{"compound": "1T-Sc2CCl2", "space_group": "P-3m1", "method": "r²SCAN+D4", "formation energy [eV per atom]": -1.9}